Simulation summary

Task: estimate the transition-state theory on RPBE//r²SCAN+rVV10 result for the etch step (*O)3SiF + HF(g) → (*O)2SiF2 + *OH (HF breaking the Si-O back bond) on amorphous SiO2 with 4.1 OH per nm² (at a site where one Si atom starts bonded to F at 1.59, O at 1.60, O at 1.63, O at 1.63 Å, 1.45 nm² cell) (remark: r2SCAN+rVV10 missed its lab check on barriers; one patch of a glass that a learned potential made; one site of one small amorphous model; the reference surface relaxed to a lower form; the surface is metastable, as it has a lower form).
Answer: log10 k (k in s⁻¹) at 25 °C, starting from the adsorbed state -5.7 and log10 k (k in s⁻¹) at 250 °C, starting from the adsorbed state 2.1